Computed values

When a trigonal In3 Ni2(0001) slab (space group P-3m1) (21.5 Å film) is calculated with r2SCAN+SOC (remark: doubtful: it includes the strain energy of another functional's geometry), the γ_surf is 1.20 J m⁻².
We ran DFT-PBE on the (001) surface of NaIn (space group Fd-3m) (9.3 Å film) and found that its γ_surf is 0.42 J m⁻².
We ran PBE+D3 on an orthorhombic ordered Ga0.5Al0.5P(110) slab (space group Pmc2_1) (10.0 Å film) (remark: doubtful: it includes the strain energy of another functional's geometry) and found that its γ_surf is 0.95 J m⁻².
We ran r2SCAN+D3(BJ)-ATM+SOC on the (110) surface of PtAgCuZn (space group Pmm2) (11.2 Å film) (remark: doubtful: it includes the strain energy of another functional's geometry) and found that its γ_surf is 1.41 J m⁻².
When a face-centered cubic Ti(110) slab (17.2 Å film) is calculated with DFT-PBE (remark: doubtful: it includes the strain energy of another functional's geometry), the γ_surf is 2.07 J m⁻². Experimentally, Ti (P63/mmc) has a mean surface energy of 1.7 J/m².
We ran DFT-r2SCAN on the (11-20) surface of ZnCd2Se2Te (space group P3m1) (4.4 Å film) and found that its γ_surf is 0.29 J m⁻².
When a trigonal Hg1 S1 Se1 Zn1(11-20) slab (space group P3m1) (10.1 Å film) is calculated with DFT-PBEsol, the γ_surf is 0.19 J m⁻².
We ran PET-OMat-S (machine-learned potential) on a D022 Pd3In(100) slab (8.2 Å film) and found that its γ_surf is 1.27 J m⁻².
We ran PBEsol+D3(BJ) on an InSb-I(110) slab (13.8 Å film) (remark: doubtful: it includes the strain energy of another functional's geometry) and found that its γ_surf is 0.66 J m⁻².
We ran SevenNet-0 (machine-learned potential) on a rhombohedral Ga1 Mg1 O4 Sc1(11-20) slab (space group R3m) (5.0 Å film) and found that its γ_surf is 1.26 J m⁻².
When a hexagonal Na3Bi(0001) slab (space group P6_3/mmc) (9.6 Å film) is calculated with DFT-PBEsol, the γ_surf is 0.26 J m⁻².
We ran revPBE+D3(BJ) on the (110) surface of AlN (space group F-43m) (20.1 Å film) (remark: doubtful: it includes the strain energy of another functional's geometry) and found that its γ_surf is 2.93 J m⁻².
We ran DFT-PBEsol on the (0001) surface of hcp Pd (space group P63/mmc) (4.6 Å film) (remark: doubtful: it includes the strain energy of another functional's geometry) and found that its γ_surf is 1.63 J m⁻². In the lab, Pd (fcc, Fm-3m) shows a mean surface energy of 2.1 J/m².
When a hexagonal Co3 Ge2(11-20) slab (space group P-6m2) (5.8 Å film) is calculated with DFT-PBEsol, the γ_surf is 1.73 J m⁻².
When a trigonal Au1 Ge2 Sb1 Te5(11-20) slab (space group P3m1) (8.5 Å film) is calculated with PET-OMAD-S (machine-learned potential), the γ_surf is 0.38 J m⁻².
We ran MACE-MPA-0 (machine-learned potential) on a MnP-type CrP(001) slab (5.9 Å film) and found that its γ_surf is 1.94 J m⁻².
We ran DFT-r2SCAN on a trigonal ordered Cd0.5Hg0.5Te(11-20) slab (space group P3m1) (9.2 Å film) and found that its γ_surf is 0.17 J m⁻².
We ran DFT (LDA) on a hexagonal Mo1 N2 Ti1(11-20) slab (space group P-6m2) (8.6 Å film) and found that its γ_surf is 2.62 J m⁻².
We ran DFT-PBE on a tetragonal ordered InTe0.5Se0.5(110) slab (space group P4/mmm) (15.3 Å film) and found that its γ_surf is 0.17 J m⁻².
When a rocksalt LuSe(110) slab (space group Fm-3m) (7.8 Å film) is calculated with DFT-PBE (remark: doubtful: it includes the strain energy of another functional's geometry), the γ_surf is 0.72 J m⁻².
When the (110) surface of chalcopyrite MgSiAs2 (space group I-42d) (10.5 Å film) is calculated with DFT-r2SCAN (remark: doubtful: it includes the strain energy of another functional's geometry), the γ_surf is 0.75 J m⁻².
We ran MACE-MPA-0 (machine-learned potential) on the (001) surface of orthorhombic LaGaO3 (space group Pnma) (11.0 Å film) and found that its γ_surf is 1.10 J m⁻².
We ran DFT-PBE on a monoclinic Cd3 Hg1 S2 Se2(010) slab (space group Cm) (8.6 Å film) and found that its γ_surf is 0.22 J m⁻².
We ran PET-OMat-S (machine-learned potential) on the (110) surface of CoTi (space group Pm-3m) (8.3 Å film) and found that its γ_surf is 1.70 J m⁻².